O8 Pb2 Si1 Sn1 (C2/m); HSE06; ΔEf -1.36 eV per atom
C1 N4 Ru4 Ta1 (P3m1), lattice fixed to that of TaMo4CN4; rSCAN; mean density of states in a window of roughly ±0.2 eV centred on EF 0.773 states/eV per atom
Cd1 Mg1 Se3 Zn1 (P1); r2SCAN; mean atomic volume 25.8 Å³/atom
Li3Zn (Fm-3m); r2SCAN; electronic mean free path ℓ at 300 K 4.828 nm
Li2Ba2ZrSe5 (C2/m); optB88-vdW; calculated band gap 0.66 eV
P1 Pd1 Sr1 (P63/mmc); PBEsol; elastic stiffness coefficient c33 106.0 GPa; elastic stiffness coefficient c44 33.32 GPa; isotropically averaged Drude plasma energy 4.792 eV; Drude ħω_p (ab-plane component) 5.814 eV; (ρλ)_avg over directions 15.72 10⁻¹⁶ Ω m²; basal-plane ρλ 11.12 10⁻¹⁶ Ω m²
Co2 Cu1 W1 (I4/mmm), lattice fixed to that of WRh2Cu; r2SCAN (remark: without LO-TO splitting); highest-frequency Γ mode without LO–TO splitting 189 cm^-1
Dy1 Na1 S2 (R-3m); PBEsol (remark: without LO-TO splitting); highest-frequency Γ mode without LO–TO splitting 265 cm^-1